{"formula": "ordered Ba0.5Ca0.5Ga2O4", "sg": "Imm2", "case": "at a pressure of 5 GPa", "xc": "r²SCAN+D3(BJ)-ATM", "mean electronic relative permittivity": 3.353, "long-wavelength refractive index (mean over directions)": 1.831}
{"formula": "ZnMoO4", "sg": "I41/a", "xc": "DFT-PBEsol", "hole mass (harmonic mean over directions) [m_e]": 3.131, "highest zone-centre vibration of the computed cell [cm⁻¹]": 849.4}